WC gives HfAuAg [I4mm] a mean density of states in a window of roughly ±0.2 eV centred on E$_F$ of 0.510 states/eV per atom and an average Fermi velocity of 2.454 10⁵ m/s. r2SCAN predicts that BaTa$_4$C$_6$ [#123] has a V/N of 15.1 A^3/atom. MACE-MPA-0 (machine-learned potential) gives Li$_2$AlGaSSe$_3$ [#1] a bulk modulus of 35 GPa. PBEsol predicts that a sheet of SbTeCl (remark: doubtful) has an E$_{vac}$ − E$_{CBM}$ of 3.92 eV.